revPBE run on LiAuO (Cmme) finished: hole effective mass mh* harmonically averaged over directions = 0.530 m_0